Calculated properties

formula & space group & method & calculated bandgap [eV] \\
\hline
RbKAg2Te2 & P-3m1 & B1WC & 1.40 \\